First-principles data

At the r²SCAN level, TiMoN in P3m1, No. 156 shows an electronic DOS in a window of about ±0.2 eV centered on the Fermi energy of 0.416 states/eV per atom, an average electron speed at the Fermi level of 4.967 10⁵ m/s, an arithmetic mean of the Voigt and Reuss shear moduli of 130.3 GPa, a Hill-averaged Young's modulus of 332.6 GPa, an elastic stiffness constant C11 of 455.1 GPa and an elastic stiffness constant C12 of 107.7 GPa.
According to r²SCAN, hcp Y in P63/mmc has an electronic DOS in a window of about ±0.2 eV centered on the Fermi energy of 1.865 states/eV per atom, an average electron speed at the Fermi level of 2.800 10⁵ m/s, a direction-averaged Drude plasma frequency of 3.894 eV, an intraband plasma frequency ω_p (E ∥ ab) of 3.186 eV, a c-axis Drude plasma frequency of 5.019 eV and a bulk resistivity × MFP, directional mean of 10.88 10⁻¹⁶ Ω m².
At the LDA level, VWSi4 in P4/mmm, No. 123 shows an electronic DOS in a window of about ±0.2 eV centered on the Fermi energy of 0.307 states/eV per atom.
According to PBE, Ta3Au in Pm-3n, No. 223 (at the lattice parameters of Zr3Au) has an electronic DOS in a window of about ±0.2 eV centered on the Fermi energy of 1.571 states/eV per atom.
According to AM05, TiTaMo2 in P4mm, No. 99 has an electronic DOS in a window of about ±0.2 eV centered on the Fermi energy of 1.009 states/eV per atom and an average electron speed at the Fermi level of 4.521 10⁵ m/s.
At the PBE level, C15 CaNi2 shows an electronic DOS in a window of about ±0.2 eV centered on the Fermi energy of 0.952 states/eV per atom.
According to PBE, AlCu in P3m1, No. 156 has an electronic DOS in a window of about ±0.2 eV centered on the Fermi energy of 0.293 states/eV per atom, an average electron speed at the Fermi level of 7.702 10⁵ m/s, a direction-averaged Drude plasma frequency of 6.939 eV, an intraband plasma frequency ω_p (E ∥ ab) of 6.873 eV, a c-axis Drude plasma frequency of 7.068 eV and a bulk resistivity × MFP, directional mean of 10.09 10⁻¹⁶ Ω m².
According to PBE, Zr2NbCN2 in P-3m1, No. 164 has an electronic DOS in a window of about ±0.2 eV centered on the Fermi energy of 0.318 states/eV per atom.